Computed values

compound; space group; theory; result
CoIrSi; Pnma; r2SCAN meta-GGA; "Co-site Vzz 2.92 ×10²¹ V/m²; EFG asymmetry parameter η at the Co site 0.69; unsigned quadrupole coupling constant (QCC) of Co 29.7 MHz; max. NQR freq. (Co) 6.04 MHz; Si-site Vzz 3.25 ×10²¹ V/m²; EFG asymmetry parameter η at the Si site 0.04"
LaGaOS2; Pca21, orthorhombic; r2SCAN meta-GGA; "La-site Vzz 12.4 ×10²¹ V/m²; EFG asymmetry parameter η at the La site 0.03; unsigned quadrupole coupling constant (QCC) of La 61.5 MHz; max. NQR freq. (La) 13.2 MHz; Ga-site Vzz -9.31 ×10²¹ V/m²; EFG asymmetry parameter η at the Ga site 0.23"